DFT results

Calculations on a defect pair of Al-site Ti and Al-site Ca in wurtzite AlN (P63mc, no. 186) (charge +1, spin 1/2, about C1 symmetry, nucleus: Al with 4 N at 1.85 to 1.90 Å, 1.9 Å from the atom with the most spin, the higher in isotropic coupling's size of 2 such) with DFT-HSE06 (remark: the isotropic part lacks core polarization) yield a principal ²⁷Al hyperfine value (smallest in size) of -26.8 MHz, a principal ²⁷Al hyperfine value (middle in size) of -29.0 MHz and a principal ²⁷Al hyperfine value (largest in size) of -29.8 MHz. Calculations on Al-site Os in α-Al2O3 (charge -2, spin 1/2, about C1 symmetry, nucleus: Al with 6 O at 1.74 to 2.05 Å, 3.53 Å from the atom with the most spin) with DFT-HSE06 (remark: this charge is never the stable one; the isotropic part lacks core polarization) yield a principal ²⁷Al hyperfine value (smallest in size) of 5.21 MHz, a principal ²⁷Al hyperfine value (middle in size) of 5.94 MHz and a principal ²⁷Al hyperfine value (largest in size) of 8.08 MHz.